Computed values

Crystal; Space group; Method; Result
Ru1 Zr3; No. 63; r2SCAN; d_NN(Zr–Ru) 2.67 Å
NbV5Ga6; P2/m; r2SCAN; "Ga–Ga nearest-neighbor distance 2.67 Å; V–V nearest-neighbor distance 2.70 Å; d_NN(Nb–V) 2.74 Å"
Ca2 Co1 O6 Sb1; No. 11; r2SCAN+U; "d_NN(Co–O) 1.94 Å; d_NN(Sb–O) 1.96 Å; d_NN(Ca–O) 2.32 Å"
Fe8Ir; I4/mmm; r2SCAN; "Fe–Fe nearest-neighbor distance 2.44 Å; d_NN(Fe–Ir) 2.55 Å"
Li4GaRh3O8; R-3m; r2SCAN; "d_NN(Ga–O) 2.00 Å; d_NN(Rh–O) 2.05 Å; d_NN(Li–O) 2.14 Å"
Sn2 Y1 Zn2; No. 63; r2SCAN; "Zn–Zn nearest-neighbor distance 2.58 Å; d_NN(Zn–Sn) 2.81 Å; Sn–Sn nearest-neighbor distance 3.07 Å; d_NN(Y–Sn) 3.12 Å"
Ge2 Pt1 Sr2; No. 12; r2SCAN; "Ge–Ge nearest-neighbor distance 2.47 Å; d_NN(Pt–Ge) 2.51 Å; d_NN(Sr–Ge) 3.16 Å"
C7H11NO7; No. 4; r2SCAN+rVV10; "d_NN(H–O) 0.97 Å; d_NN(H–N) 1.03 Å; d_NN(C–H) 1.08 Å; d_NN(C–O) 1.22 Å"
As1 Ca1 Cl3 Sr2; No. 123; r2SCAN+rVV10; "d_NN(Ca–As) 2.93 Å; d_NN(Sr–Cl) 2.93 Å"
Au5 Bi1 Ge1; No. 123; r2SCAN; "Au–Au nearest-neighbor distance 2.89 Å; d_NN(Au–Ge) 2.89 Å; d_NN(Au–Bi) 3.00 Å"
Ag6 Al1; No. 12; r2SCAN; "d_NN(Ag–Al) 2.82 Å; Ag–Ag nearest-neighbor distance 2.84 Å"
Co2 F6 K1; No. 12; r2SCAN+U; "d_NN(Co–F) 1.97 Å; d_NN(K–F) 2.66 Å"
Ca2Au7; Cmcm; r2SCAN; "Au–Au nearest-neighbor distance 2.72 Å; d_NN(Ca–Au) 3.09 Å"
Ca3 La1 Ni2; No. 12; r2SCAN+rVV10; "Ni–Ni nearest-neighbor distance 2.37 Å; d_NN(La–Ni) 2.76 Å; d_NN(Ca–Ni) 2.91 Å"
Ba6 F1 Ge2; No. 14; r2SCAN; "d_NN(Ba–F) 2.74 Å; d_NN(Ba–Ge) 3.35 Å"
NiPd3Cu6; P21/m; r2SCAN; "d_NN(Ni–Cu) 2.41 Å; Cu–Cu nearest-neighbor distance 2.46 Å; d_NN(Pd–Cu) 2.53 Å"
C16H11NO2; No. 2; r2SCAN+rVV10; "d_NN(C–H) 1.08 Å; d_NN(C–O) 1.22 Å; d_NN(C–N) 1.31 Å; C–C nearest-neighbor distance 1.35 Å"
ordered CaHf0.5Ti0.5P2; No. 10; r2SCAN; "d_NN(Ti–P) 2.57 Å; d_NN(Hf–P) 2.63 Å; d_NN(Ca–P) 2.83 Å"
Ba2 Ce1 O6 W1; No. 2; r2SCAN+U; "d_NN(W–O) 1.92 Å; d_NN(Ce–O) 2.34 Å; d_NN(Ba–O) 2.76 Å"
Cr1 Cu1 Fe1 O4; No. 91; r2SCAN+U; "d_NN(Fe–O) 1.86 Å; d_NN(Cr–O) 1.94 Å; d_NN(Cu–O) 1.97 Å"
Am1 O8 Rb1 W2; No. 15; r2SCAN; "d_NN(W–O) 1.78 Å; d_NN(Am–O) 2.36 Å; d_NN(Rb–O) 2.92 Å"
LiNiO2 (lithium nickel oxide); No. 14; r2SCAN+U; "d_NN(Ni–O) 1.90 Å; d_NN(Li–O) 2.02 Å"
Ag1 Mg2 Pd6; No. 136; r2SCAN; "d_NN(Mg–Pd) 2.73 Å; d_NN(Pd–Ag) 2.76 Å"
Bi3 Br4 Nd1 O4; No. 38; r2SCAN+rVV10; "d_NN(Bi–O) 2.25 Å; d_NN(Nd–O) 2.38 Å; d_NN(Nd–Br) 3.09 Å; d_NN(Bi–Br) 3.19 Å"